Computed values

## bare Mo(110), surface Mo atom (bonded to 10 Mo, and to 2 C of the adsorbate; 0.1 Å above the adsorbate-free surface's top heavy atom; one of 4 alike) beside reacted Hf(MeCp)2Me(OMe) (rearranged), coverage 0.65 per nm²
RPBE ΔSCF on r2SCAN+rVV10 geometries results
remark: its lab check passed, but had no case like this; other products may be lower
binding energy of the Mo 3d5/2 photoemission line (zero at the Fermi level, calibrated using one measured line): 227.69 eV
E_B(Mo 3d5/2) − E_B(substrate Mo 3d5/2): -0.21 eV